According to PBEsol ΔSCF on r2SCAN+rVV10 geometries, a surface In atom (bonded to 5 O, and to F of the adsorbate; 1.2 Å below the adsorbate-free surface's top heavy atom; one of 4 alike) beside reacted MoF6 (split into F5MoO (with O from the slab, on In) and F (on In)) on clean (111) facet of bixbyite-structured In2O3 (coverage 0.56 per nm²) (remark: its lab check passed, but had no case like this; other products may be lower) has an In 3d5/2 chemical shift referenced to the substrate's own In 3d5/2 line of 0.20 eV.